First-principles data

When Cd at a substitutional site in diamond (carbon) (charge -1, spin 1/2, about C3v symmetry, nucleus: C with 3 C at 1.48 to 1.50 Å and 1 Cd at 1.90 Å, 3.09 Å from the atom with the most spin, mean of 3 alike) is calculated with DD-PBE0 on HSE06 geometries, the isotropic ¹³C hyperfine coupling a is 3.59 MHz, the axial ¹³C hyperfine coupling b (A∥ = a + 2b) is 6.64 MHz and the net spin on the atom (in its Voronoi cell) is 0.051 electrons.